Simulation summary

Ta at the Ti position (Ta_Ti) in anatase TiO2 (space group I41/amd, #141) (optimal growth conditions for doping, Ta at -1.01 eV and Ti at -2.02 eV on a chemical-potential scale where the pure elements are 0) was studied in r2SCAN with HSE06 band edges (remark: not checked against measurements), where its formation energy with Fermi level at valence band top (charge +1) equals -3.79 eV and its formation energy with Fermi level in mid gap equals -1.97 eV.
P on Ge's site in diamond-cubic Ge (space group Fd-3m) (in the growth that favours it most, with chemical potentials relative to the elements of -0.05 eV for P and 0 eV for Ge) was studied in r2SCAN with HSE06 band edges (remark: an unsure finite-size correction; not checked against measurements), where its formation energy with Fermi level at valence band top (charge +1) equals 0.14 eV, its formation energy with Fermi level at valence band top (charge -1) equals 2.15 eV and its formation energy with Fermi level in mid gap equals 0.52 eV.
Mg on Zr's site in HfZrO4 (space group P-1) (an ordered alloy, in the growth that favours it most, with chemical potentials relative to the elements of -4.85 eV for Mg and -9.04 eV for Zr) was studied in r2SCAN with HSE06 band edges (remark: not checked against measurements), where its formation energy with Fermi level at valence band top (charge 0) equals 3.29 eV, its formation energy with Fermi level at valence band top (charge -2) equals 5.73 eV and its formation energy with Fermi level in mid gap equals 0.35 eV.
Within HSE06, Mo on C's site in C (space group Fd-3m) (with the pure elements as reservoirs) (remark: not converged with the cell's size; a hybrid suits this metal reservoir poorly; not checked against measurements) is found to have a formation energy with Fermi level at valence band top (charge -1) of 16.06 eV.
Within r2SCAN+rVV10 with HSE06 band edges, P on Se's site in cristobalite-like GeSe2 (space group I-42d) (in the growth that favours it most, with chemical potentials relative to the elements of -0.03 eV for P and -0.42 eV for Se) (remark: not checked against measurements) is found to have a formation energy with Fermi level at valence band top (charge +1) of 0.77 eV, a formation energy with Fermi level at valence band top (charge 0) of 1.12 eV, a formation energy with Fermi level at valence band top (charge -1) of 2.23 eV and a formation energy with Fermi level in mid gap of 1.04 eV.
Interstitial Na (Na_i) in zinc-blende BP (under the most favourable growth conditions for the dopant, Δμ_Na = -0.39 eV relative to the elemental phase) was studied in r2SCAN with HSE06 band edges + a hydrogenic model with r2SCAN's band mass (remark: a lower state may be missing; not checked against measurements), where its formation energy with Fermi level at valence band top (charge 0) equals 6.53 eV.
Within r2SCAN with HSE06 band edges, Na on Ga's site in ZnInGaO4 (space group R3m) (in the growth that favours it most, with chemical potentials relative to the elements of -2.34 eV for Na and -3.76 eV for Ga) (remark: not checked against measurements) is found to have a formation energy with Fermi level at valence band top (charge 0) of 4.48 eV and a formation energy with Fermi level at valence band top (charge -2) of 6.13 eV.
Within r2SCAN with HSE06 band edges + a polaron self-interaction correction, interstitial Mg (Mg_i) in t-ZrO2 (under the most favourable growth conditions for the dopant, Δμ_Mg = -0.61 eV relative to the elemental phase) (remark: a lower state may be missing; not checked against measurements) is found to have a formation energy with Fermi level at valence band top (charge +1) of -0.57 eV.
Be at the Ga position (Be_Ga) in beta-Ga2O3 (space group C2/m, #12) (4i Wyckoff site, 4 O neighbours, mean distance 1.85 Å, most favourable growth conditions, Δμ_Be = -4.85 eV and Δμ_Ga = -3.57 eV relative to the elemental phases) was studied in r2SCAN with HSE06 band edges (remark: not checked against measurements), where its formation energy with Fermi level at valence band top (charge +3) equals 1.98 eV, its formation energy with Fermi level at valence band top (charge +1) equals 1.68 eV, its formation energy with Fermi level at valence band top (charge -1) equals 3.53 eV and its formation energy with Fermi level in mid gap equals 1.43 eV.
Ta on Dy's site in Dy2O3 (space group Ia-3) (on the 24d site with 6 O neighbours at a mean 2.28 Å, in the growth that favours it most, with chemical potentials relative to the elements of 0 eV for Ta and -2.35 eV for Dy) was studied in r2SCAN with HSE06 band edges (remark: the guest's 4f shell is frozen; not checked against measurements), where its formation energy with Fermi level at valence band top (charge +2) equals -7.26 eV, its formation energy with Fermi level at valence band top (charge +1) equals -2.65 eV, its formation energy with Fermi level at valence band top (charge 0) equals 1.97 eV, its formation energy with Fermi level at valence band top (charge -1) equals 7.10 eV, its formation energy with Fermi level at valence band top (charge -2) equals 12.77 eV and its formation energy with Fermi level in mid gap equals -1.81 eV.
Be at the W position (Be_W) in tungstenite (WS2) (space group P63/mmc, #194) (optimal growth conditions for doping, Be at -2.47 eV and W at -2.74 eV on a chemical-potential scale where the pure elements are 0) was studied in r2SCAN+rVV10 with HSE06 band edges (remark: not checked against measurements), where its formation energy with Fermi level at valence band top (charge 0) equals 4.26 eV.
Re at the C position (Re_C) in 4H-SiC (at the 2a Wyckoff position, CN = 4 (Si), d_avg = 1.89 Å, Δμi = 0 for all exchanged species, referenced to the pure elements) was studied in HSE06 (remark: a hybrid suits this metal reservoir poorly; not checked against measurements), where its formation energy with Fermi level at valence band top (charge -1) equals 10.35 eV.
Sc at the Ge position (Sc_Ge) in alpha-GeTe (optimal growth conditions for doping, Sc at -3.48 eV and Ge at 0 eV on a chemical-potential scale where the pure elements are 0) was studied in r2SCAN+rVV10 with HSE06 band edges (remark: not checked against measurements), where its formation energy with Fermi level at valence band top (charge +1) equals 0.54 eV and its formation energy with Fermi level in mid gap equals 0.90 eV.
Interstitial Pd (Pd_i) in alpha-SnO (space group P4/nmm, #129) (under the most favourable growth conditions for the dopant, Δμ_Pd = -1.1 eV relative to the elemental phase) was studied in r2SCAN+rVV10 with HSE06 band edges (remark: an unsure finite-size correction; a lower state may be missing; the defect may not keep this charge in a larger cell; not checked against measurements), where its formation energy with Fermi level at valence band top (charge +1) equals 2.71 eV.
Be on Al's site in alpha-Al2O3 (space group R-3c) (in the growth that favours it most, with chemical potentials relative to the elements of -4.98 eV for Be and -6.62 eV for Al) was studied in r2SCAN with HSE06 band edges + a polaron self-interaction correction (remark: not checked against measurements), where its formation energy with Fermi level at valence band top (charge 0) equals 2.20 eV.
Ru at the As position (Ru_As) in α-As2Te3 (space group C2/m, #12) (4i Wyckoff site, 6 Te neighbours, mean distance 2.87 Å, most favourable growth conditions, Δμ_Ru = -1.46 eV and Δμ_As = -0.02 eV relative to the elemental phases) was studied in r2SCAN+rVV10 with HSE06 band edges (remark: the defect may not keep this charge in a larger cell; not checked against measurements), where its formation energy with Fermi level at valence band top (charge +2) equals 1.48 eV and its formation energy with Fermi level at valence band top (charge +1) equals 1.19 eV.